Sn₃La₄ (space group No. 220) / r²SCAN / shear modulus: 28 GPa / Young's modulus: 71 GPa
Y₄PoTe₅ (space group No. 22) / r²SCAN+rVV10 / shear modulus: 23 GPa / Young's modulus: 56 GPa